DFT results

r²SCAN gives ZnAlNSe in R3m, rhombohedral a G_VRH of 57.65 GPa, a VRH-averaged elastic modulus E of 147.9 GPa, an elastic stiffness constant C11 of 205.7 GPa, an elastic stiffness constant C12 of 64.11 GPa, an elastic stiffness constant C13 of 58.40 GPa and an elastic stiffness constant C33 of 252.8 GPa.